* Tl2ReNCl4 [P4mm]: DFT-HSE06 theoretical least direct gap 1.89 eV
* RbAu3Se2 [P-3m1]: r2SCAN, of the electrons alone, at long wavelengths birefringence 0.391
* Pb2IBr2Cl [Pmc21]: DFT-HSE06 theoretical band gap 3.28 eV
* ordered Ta0.5Nb0.5S3 [P-1]: evGW0 from PBE least direct gap by evGW0 1.20 eV
* Ga4Si3O8 [P-1]: DFT-HSE06 theoretical least direct gap 1.70 eV
* Hg2CdCl4 [C2/m]: HSE06+D3 volume 25.7 Å³ per atom
* Be2TiO4 [I-42d]: DFT-HSE06 theoretical least direct gap 4.47 eV
* CsSnIBr2 [P4/mbm]: DFT-r2SCAN net magnetic moment 0.00 μB per atom
* NaNbN2 [R-3m]: r2SCANh theoretical band gap 1.92 eV
* NaSbTe2 [R-3m]: r2SCAN+rVV10 net magnetic moment 0.00 μB per atom
* LiMgCl3 [Imm2]: time-dependent LDA main peak of electron energy loss by TDDFT 19.9 eV
* CaMgCd2 [Fm-3m]: DFT-PBEsol phonon-limited resistivity at 300 K along the best direction 14.82 μΩ cm, ratio of the highest to the lowest resistivity by direction 1.00, phonon-limited resistivity at 77 K by Ziman's formula 3.06 μΩ cm, rise of the phonon-limited resistivity with temperature at 300 K 0.35 % per K, Drude lifetime of the electrons at 300 K 8.8 fs, plasma energy in PBEsol 6.12 eV